DFT results

formula & case & theory & bond order (Wiberg) of the Cd–Te linkage to the departing fragment & central Cd atomic charge (IAO) [e] & leaving Te atom charge (IAO) [e] & Wiberg bond index of the forming Cd–O bond \\
\hline
seventh transition state in the aqueous oxidation of the Cd-Te bond of Cd(OH)(H2O)2-TeH (a cluster model of CdTe) by H2O2 & 3 further explicit waters, etchant at 1 mol/L, multistep oxidation; at this point: Cd-O forms and Cd-Te breaks & ωB97M-V/SMD//B3LYP-D4 & 0.23 & 1.50 & 0.57 & 0.06 \\